Compound & Symmetry & System & Method & Remark & Net moment [μB per atom] \\
\hline
titanium tantalum vanadium nitride TiTa$_2$V$_3$N$_6$ & P3m1 & on the lattice of TiTa2Nb3N6 & DFT (r2SCAN) & - & 0.08 \\
lithium ruthenium fluoride LiRuF$_6$ & R$\bar{3}$ & - & DFT (LDA) & - & 0.37 \\
intermetallic Sc$_4$TiVCo$_6$ & C2/m & - & r2SCAN+rVV10 & doubtful & 0.28 \\
Co3 Ga3 Hf2 Ni3 Zr1 & Imm2 & - & TM & - & 0.44 \\
cadmium manganese iodide Cd$_2$MnI$_6$ & P$\bar{3}$1m & on the lattice of Ca2MnI6 & r2SCAN+rVV10 & - & 0.56 \\
manganese tin germanide Mn$_3$SnGe$_2$ & P6/mmm & - & DFT (r2SCAN) & - & 1.12 \\
lead iridium fluoride PbIrF$_6$ & R$\bar{3}$ & - & HISS & doubtful: it relaxed to a cell whose proportions differ from the given one's by over 8% & 0.12 \\
intermetallic Ag$_2$RhCu & P4mm & - & optB88-vdW & - & 0.00 \\